DFT results

TiNbMo2 (space group Imm2), (010) surface, 8.8 Å film by PBE -> DOS within ~0.2 eV of EF 1.087 states/eV per atom
titanium nitride, (001) surface plane, slab thickness = 10.6 Å by revPBE -> DOS within ~0.2 eV of EF 0.431 states/eV per atom
aluminum, (0001)-oriented film, around 12 Å in thickness by PBEsol (remark: doubtful) -> DOS within ~0.2 eV of EF 0.486 states/eV per atom
LaO (space group Fm-3m), (110) surface, 5.4 Å film by PBEsol -> DOS within ~0.2 eV of EF 0.782 states/eV per atom
MnP-type MoAs (space group Pnma) by WC -> DOS within ~0.2 eV of EF 0.579 states/eV per atom
L10 FePt (space group P4/mmm), (110) surface, 5.7 Å film by LDA -> DOS within ~0.2 eV of EF 1.062 states/eV per atom, spin polarization near the Fermi level -44.45 %, largest local spin magnetic moment μ_spin 2.992 Bohr magnetons
rock-salt ZrC (space group Fm-3m) by PBE -> DOS within ~0.2 eV of EF 0.154 states/eV per atom, mean Fermi speed 5.636 10⁵ m/s
Al2NiPt (space group I4/mmm), (100) surface plane, slab thickness = 6.2 Å by r2SCAN -> DOS within ~0.2 eV of EF 0.394 states/eV per atom